Calculated properties

We ran HSE06 hybrid DFT on interstitial O near the interface of amorphous Al2O3 on amorphous In3GaZn2O8 (2.8 Å into the amorphous In3GaZn2O8 from interface 1, bonded to 1 In + 1 O + 1 Zn at charge +2, bonded to 1 Al + 2 In + 1 Zn at charge -2) (remark: one site in one model; one charge is only metastable; the glass itself may hold the carrier; not converged with the cell's size; its depth differs with its charge; this method missed its lab check; includes rebonding) and found that its ΔQ (0/-1) is 17.6 amu^½ Å. We ran optB88-vdW//rev-vdW-DF2 on the reaction Ni(acac)2* + H* → Ni(acac)* + Hacac* on Ni/Si-terminated NiSi(010) (axes b < a < c) (Hacac: acetylacetone (enol), acac: acetylacetonate) (remark: this method puts whole depositions too far uphill) and found that its surface reaction energy ΔE, each adsorbate in its own cell is -0.29 eV. We ran a mean-field microkinetic model on rev-vdW-DF2 (worse than guessing on published processes) on thermal ALD of RuAl on Al/Ru-terminated RuAl(110) from Ru(tmm)(CO)3, then Al(CH3)3 (doses: 10 Pa for 2 s then 100 Pa for 10 s, with 5 s purges, tmm: trimethylenemethane) (remark: this model missed its lab check; the model has no sink for the precursor's carbon, so any that stays limits growth; no growth of RuAl, with solid C favoured; that may be false, as this functional puts deposition too far uphill) and found that its net areal density of Al atoms added per cycle at 200 °C is 0.00 atoms/nm², its net areal density of Ru atoms added per cycle at 200 °C is 0.00 atoms/nm², its net areal density of Al atoms added per cycle at 300 °C is 0.00 atoms/nm², its net areal density of Ru atoms added per cycle at 300 °C is 0.00 atoms/nm², its net areal density of Al atoms added per cycle at 400 °C is 0.00 atoms/nm² and its net areal density of Ru atoms added per cycle at 400 °C is 0.00 atoms/nm². We ran RPBE//r2SCAN+rVV10 on the etch step (*O)3SiF + HCl(g) + NH3(g) → (*O)2SiClF + *OH + NH3(g) (HCl breaking the Si-O back bond, with NH3 as the proton's relay) on hydroxylated (101) face of α-cristobalite (SiO2) bearing 4.9 Q³ silanols per nm² (1.63 nm² cell) (remark: r2SCAN+rVV10 missed its lab check on barriers; a higher saddle may lie on the way; the saddle covers only a later part of the step) and found that its ΔETS vs. isolated reactants is 1.12 eV. We ran r2SCAN+rVV10 on a free-standing (011)-oriented film of polar orthorhombic HfO2 (Pmn21, 5 cation layers thick) (indexed on a 3.4 × 5.1 × 3.8 Å cell, with 2 × (O replaced by NH) on each face per 43 Å² cell) (remark: not checked against measurements; it may have no barrier to the lower form; only metastable) and found that its cation layer 1 effective coordination number (layers numbered from the +P face) is 5.6, its cation layer 2 effective coordination number (layers numbered from the +P face) is 6.4, its cation layer 3 effective coordination number (layers numbered from the +P face) is 6.3, its cation layer 4 effective coordination number (layers numbered from the +P face) is 6.5 and its cation layer 5 effective coordination number (layers numbered from the +P face) is 5.6. When adsorbed chlorine atoms on the Al/Cu-terminated η2-CuAl(001) surface, indexed with b < c < a (1.23 nm² cell) is calculated with optB88-vdW//rev-vdW-DF2 (remark: not checked against measurements), the adlayer formation energy per adsorbate at 0.8/nm², with gas-phase Cl2 as the reference state is -2.73 eV, the adlayer formation energy per adsorbate at 4.1/nm², with gas-phase Cl2 as the reference state is -2.60 eV and the adlayer formation energy per adsorbate at 5.7/nm², with gas-phase Cl2 as the reference state is -2.46 eV. We ran B3LYP-D4/C-PCM with no outer waters on the aqueous [Co(C2H6NO)(H2O)4]²⁺ ion (octahedral, singlet, ligand bound by 1 alcohol O and 1 amine N; ligand, in any protonation state: ethanolamine) and found that its bond length between cobalt and the ligand's alcohol O is 1.843 Å, its r(Co–N_amine) is 1.923 Å, its minimum Co–O(H2O) bond distance is 1.933 Å and its largest Co–Ow bond distance is 1.990 Å. When an O vacancy holding one H (charge 0; as H on metal; the missing O was bonded to 1 In, 1 Ga and 1 Zn; nearest metals Zn at 1.4 Å, Ga at 2.0 Å, In at 3.0 Å, In at 3.2 Å and Ga at 3.3 Å) in melt-quenched amorphous InGaZnO4 (quench rate 270 K/ps) is calculated with HSE06 hybrid DFT (remark: not checked against measurements; a learned potential made the glass; it may ionize in a larger cell), the energy above the average of the two neighbouring charge states (positive values indicate a form that is never stable) is 2.17 eV. When monoclinic (P21/c) Hf0.5Zr0.5O2 with La on 6.25% of the cation sites and Cl on 3.12% of the anion sites (stress-free, one quasi-random Hf15Zr15La2O62Cl2 cell) is calculated with r2SCAN+rVV10 (remark: not checked against measurements), the smallest pseudocubic lattice constant is 5.155 Å, the intermediate pseudocubic lattice parameter is 5.276 Å and the longest pseudocubic lattice constant is 5.297 Å. We ran r2SCAN on r2SCAN+rVV10 geometries on a C atom (in C8H13Pt; bonded to H, 2 C and Pt; one of 4 alike) of the adsorbed product of the step Pt(MeCp)Me3 → Pt(MeCp)Me2* + Me* on bare Rh(111) (coverage 1.01 per nm²) (remark: the product may have lower forms; a charge-transfer final state, so the main line may lie higher) and found that its Bader charge of C with the core hole (hole charge included) is -1.22 e and its ΔN_Bader of the adsorbate (core-hole state minus ground state, overestimates charge transfer) is 0.87. We ran HSE06 on r2SCAN+rVV10 geometries on Hf0.5Zr0.5O2 (polar orthorhombic Pca2₁) doped with Zn on 3.12% of the cation sublattice and charge-balanced by vacancies on 1.56% of O sites (clamped to the polar phase's (001) plane at 0% biaxial strain, in its own lowest orientation, one quasi-random Zr16Hf15ZnO63 cell) (remark: not checked against measurements) and found that its theoretical VBM–CBM gap (counting any defect levels) is 5.1 eV. We ran optB88-vdW//rev-vdW-DF2 on the reaction SiH2I2* → SiH2I* + I* on Si-terminated NiSi2(111) precovered with 8.7 Cl per nm² (1.15 nm² cell) (remark: the same calculation in rev-vdW-DF2 missed its lab check on clean surfaces' barriers; the barrier may be too high, as the path starts above the reactants' lowest state; the surface itself rearranges; the layer rearranges into a higher form than its reference, and a lower one may exist; it binds differently on the clean surface) and found that its transition-state energy relative to that on the clean surface, both referenced to the gas phase is 2.39 eV.